Formula & Symmetry & Functional & Remark & Result \\
\hline
orthorhombic InAsS3 & Pnma & r2SCAN+rVV10 and r2SCAN & - & frequency of the most intense Raman mode 66 cm^-1; percentage contribution of the strongest mode to the total integrated Raman intensity 18; Raman scattering efficiency S of the strongest mode 7000 ×10⁻⁹ per cm per sr; total Raman scattering efficiency 40000 ×10⁻⁹ per cm per sr; average electronic contribution to the dielectric constant 7.89 \\
rhombohedral KPt2Se3 & R-3m & r2SCAN + spin-orbit coupling & The undoped crystal's own electrons and holes change the coefficient by 10 μV/K or more up to 10¹⁹ per cm³ at 900 K, and the second set's often at heavier doping and lower temperature too. Those values, of which some even have their sign reversed, hang on the gap, and on giving electrons and holes the same relaxation time. r2SCAN usually makes a gap too narrow. HSE06 gives these bands a gap of 1.44 eV & intrinsic thermopower at 600 K -503 μV/K; intrinsic thermopower at 900 K -387 μV/K \\
Cs2S2O3·H2O & C2/m & r²SCAN & - & phonon free energy at 50 K 109 meV atom⁻¹; phonon free energy at 100 K 105 meV atom⁻¹; phonon free energy at 200 K 88 meV atom⁻¹; phonon free energy at 298 K 64 meV atom⁻¹; phonon free energy at 600 K -43 meV atom⁻¹; phonon free energy at 1000 K -235 meV atom⁻¹ \\
monoclinic PbCdOCl2 & P21/c & HSE06 & - & clamped-ion dielectric permittivity ε(∞) 3.88; refraction index 1.97; linear birefringence 0.026; R (below E_g) 0.107; electronic polarisability 13.4 Å³ per formula unit \\